With GGA-PBEsol, we obtain for vanadium replacing magnesium (4-fold site) in Mg3Nb6O11 in P-3m1, trigonal (sublattice concentration 1/6) a substitution energy of 2.6 eV.